Simulation summary

[r2SCAN+rVV10] CaSn3Se4 (Cmmm): volume-normalized absorption cross section of a small nanosphere in water (400–700 nm) = 9.1 μm²/μm³, volume-normalized absorption cross section of a small nanosphere in water (700–1350 nm) = 2.4 μm²/μm³
[r²SCAN] tetragonal Ag4Au4Ga (I4/mmm): volume-normalized absorption cross section of a small nanosphere in water (400–700 nm) = 29 μm²/μm³, volume-normalized absorption cross section of a small nanosphere in water (700–1350 nm) = 1.5 μm²/μm³
[r²SCAN] rhombohedral La2CCl (R-3m): volume-normalized absorption cross section of a small nanosphere in water (400–700 nm) = 11 μm²/μm³, volume-normalized absorption cross section of a small nanosphere in water (700–1350 nm) = 15 μm²/μm³
[r²SCAN] orthorhombic TaO2 (Pbca): volume-normalized absorption cross section of a small nanosphere in water (400–700 nm) = 17 μm²/μm³, volume-normalized absorption cross section of a small nanosphere in water (700–1350 nm) = 1.7 μm²/μm³
[r²SCAN] YAu2Ga (P63/mmc): volume-normalized absorption cross section of a small nanosphere in water (400–700 nm) = 21 μm²/μm³, volume-normalized absorption cross section of a small nanosphere in water (700–1350 nm) = 6.2 μm²/μm³
[r²SCAN] orthorhombic Y2Ni3Ge4 (Cmce): volume-normalized absorption cross section of a small nanosphere in water (400–700 nm) = 16 μm²/μm³, volume-normalized absorption cross section of a small nanosphere in water (700–1350 nm) = 5.2 μm²/μm³
[r²SCAN] orthorhombic Ta6Nb5Sb (Immm): volume-normalized absorption cross section of a small nanosphere in water (400–700 nm) = 14 μm²/μm³, volume-normalized absorption cross section of a small nanosphere in water (700–1350 nm) = 3.8 μm²/μm³
[r²SCAN] Mg8Pt (I4/mmm): volume-normalized absorption cross section of a small nanosphere in water (400–700 nm) = 9.2 μm²/μm³, volume-normalized absorption cross section of a small nanosphere in water (700–1350 nm) = 2.7 μm²/μm³
[r²SCAN] CaZn17Al (R3m): volume-normalized absorption cross section of a small nanosphere in water (400–700 nm) = 7.6 μm²/μm³, volume-normalized absorption cross section of a small nanosphere in water (700–1350 nm) = 2.4 μm²/μm³
[r²SCAN] PrFeSi (P4/nmm): volume-normalized absorption cross section of a small nanosphere in water (400–700 nm) = 18 μm²/μm³, volume-normalized absorption cross section of a small nanosphere in water (700–1350 nm) = 7.0 μm²/μm³
[r²SCAN] monoclinic IrPdPt (C2/m): volume-normalized absorption cross section of a small nanosphere in water (400–700 nm) = 8.2 μm²/μm³, volume-normalized absorption cross section of a small nanosphere in water (700–1350 nm) = 1.6 μm²/μm³
[r²SCAN] SrCaPd4Ge2 (P-6m2): volume-normalized absorption cross section of a small nanosphere in water (400–700 nm) = 35 μm²/μm³, volume-normalized absorption cross section of a small nanosphere in water (700–1350 nm) = 3.9 μm²/μm³
[r²SCAN] tetragonal SrPdPtGa2 (P4/nmm): volume-normalized absorption cross section of a small nanosphere in water (400–700 nm) = 32 μm²/μm³, volume-normalized absorption cross section of a small nanosphere in water (700–1350 nm) = 3.9 μm²/μm³
[r²SCAN] tetragonal CaLa2MgCo (P4/mmm): volume-normalized absorption cross section of a small nanosphere in water (400–700 nm) = 23 μm²/μm³, volume-normalized absorption cross section of a small nanosphere in water (700–1350 nm) = 6.0 μm²/μm³
[r²SCAN] cubic VCoIrZn (F-43m): volume-normalized absorption cross section of a small nanosphere in water (400–700 nm) = 8.1 μm²/μm³, volume-normalized absorption cross section of a small nanosphere in water (700–1350 nm) = 3.0 μm²/μm³
[r²SCAN] orthorhombic YAgSi (Pnma): volume-normalized absorption cross section of a small nanosphere in water (400–700 nm) = 14 μm²/μm³, volume-normalized absorption cross section of a small nanosphere in water (700–1350 nm) = 3.4 μm²/μm³